1. bixbyite In2O3, (Al_In + Al_In) complex, charge +1, spin 1/2, on the In site with 6 O at a mean 2.18 Å and the In site with 6 O at a mean 2.19 Å, about C1 symmetry, nucleus: In with 6 O at 2.17 to 2.22 Å, 3.88 Å from the atom with the most spin: DD-PBE0 on HSE06 geometries (remark: the isotropic part lacks core polarization) isotropic ¹¹⁵In hyperfine coupling a -47.9 MHz, axial ¹¹⁵In hyperfine coupling b (A∥ = a + 2b) 2.03 MHz
2. InP, (H_i + O_P) complex, charge +1, spin 1/2, about C3v symmetry, nucleus: In with 4 P at 2.55 to 2.56 Å, 6.19 Å from the atom with the most spin, mean of 3 alike: PBEsol on HSE06 geometries (remark: this charge is never the stable one; the isotropic part lacks core polarization) isotropic ¹¹⁵In hyperfine coupling a 87.0 MHz, axial ¹¹⁵In hyperfine coupling b (A∥ = a + 2b) 5.90 MHz